Simulation summary

compound & case & theory & remark & reactive adsorption energy from the gas (negative if exothermic) [eV] \\
\hline
F2 at the mono-H-terminated Si(111) surface, one H per topmost Si & coverage 0.87 per nm², reacted: split into 2 × F (on Si), 1 F-F bond opened & RPBE-D3//r2SCAN+rVV10 & not checked against measurements & -6.55 \\
butanal adsorbed on amorphous SiO2 with 2.1 OSiMe3 and 2.1 OH per nm² & coverage 0.69 per nm², reacted: C5H11O (with CH3 from the surface, on Si) & r2SCAN+rVV10 & not checked against measurements; one small patch, and a learned potential made the glass; the surface is metastable, as it has a lower form; other products may be lower & -1.93 \\